Computed values

Task: estimate the r2SCAN meta-GGA result for YCaNaH6 (space group P-6).
Answer: EFG V_zz (Na) 0.97 ×10²¹ V/m², asymmetry parameter of the electric field gradient at Na 0.00, absolute value of eQV_zz/h at the sodium nucleus 2.44 MHz, frequency of the uppermost Na NQR line 1.22 MHz, EFG V_zz (Ca) 0.077 ×10²¹ V/m² and asymmetry parameter of the electric field gradient at Ca 0.00